Compound, Symmetry, Case, Method, Remark, Result
Cl on O's site in amorphous In-Ga oxide (In:Ga = 3:1), -, mean over sites, HISS, "a learned potential made the glass; not checked against measurements; the sites that gave a value needn't be typical; some of the neutral vacancies are shallow in r2SCAN, and may ionise in a larger cell", "Fermi level, counted upwards from the conduction band minimum, at which the ion takes two electrons and parts into a neutral O vacancy and a distant ion (charge +1) 0.65 eV"
amorphous InGaZnO4 with a surface OH density of 6.9 nm⁻², -, "reaction OH* + H2S → SH* + H2O (surface group's replacement), periodic cell with a 1.16 nm² cross section", r2SCAN+rVV10, one patch of a glass that a learned potential made, slab HOMO energy vs. vacuum before reaction -5.86 eV; slab LUMO energy relative to vacuum before the reaction step -3.99 eV
"bare germanium (001) wafer surface, 2×1 reconstructed", -, "reaction SiH4(g) → SiH3* + H* (dissociative adsorption; SiH3 goes to the Ge atom and H to the B atom) at the two atoms of one dimer (bare Ge and bare B), 2.56 nm² slab cell", r2SCAN+rVV10, the saddle covers only a later part of the step, "zero-point vibrational correction to Ea, from the start of the path -0.01 eV; ZPE correction to the transition state energy, referenced to the separated reactants 0.06 eV"
a shorted capacitor of wurtzite Al0.67Sc0.33N (0001) between Ti-ended TiN(111) electrodes, -, "8 cation planes thick, ordered alloy with zigzag chains of the rarer cation, rock-salt TiN strained to fit the film, single domain, with In in place of all the outermost cations at its top interface, polarized away from the top interface", LDA on r2SCAN+rVV10 geometries, not checked against measurements; the electrode is strained by up to 5.6%; an interface reacted, n-type Schottky barrier shift at the top interface with respect to the stoichiometric case 1.00 eV
α-quartz GeO2, -, "interstitial H neighboring interstitial H, charge +1, spin 1/2, about C1 symmetry, nucleus: O with 1 H at 0.98 Å and 2 Ge at 1.85 to 1.99 Å, 1.99 Å from the atom with the most spin", hybrid DFT (HSE06), this charge is never the stable one, p-orbital spin population in the atom's PAW sphere 0.018 electrons
the transition state of the gas-phase ligand exchange Pt(CH3)2(cod) + SiCl4 → Pt(CH3)(cod)Cl + SiCl3CH3, -, "singlet path; cod: 1,5-cyclooctadiene", ωB97X-D3(BJ), -, r_Si–C (forming bond) 1.90 Å; Mayer bond order of the developing silicon–carbon bond 1.01
Ni at the Σ13 (510)[001] STGB in fcc Cu, -, areal solute density 1/0.98 nm⁻², RPBE, only its sign in r2SCAN was checked against measurements, "ΔW_sep per solute atom (Rice-Wang), solute at the most stable site of either fracture surface, negative for embrittlement -0.01 eV"
InAl3As4, P-43m, "Hf on In's site, an ordered alloy", r2SCAN with HSE06 band edges + a polaron self-interaction correction, such peaks were too low in GaN; this method missed its lab check on levels, peak photon energy emitted if hole capture by the 0 charge state is radiative 1.55 eV